Computed values

Ca-Pt-Au compound Ca3Pt2Au (#65), (100) slab, 7.4 Å film by AM05 → density of states within about 0.2 eV of the Fermi level 0.326 states/eV per atom
β-GaN, Ag dopant on a Ga site, 1 in 16 by PBEsol+SOC → net spin moment of the cell 1.994 μB, largest spin moment on one atom 0.386 μB, largest orbital moment on one atom, in size 0.051 μB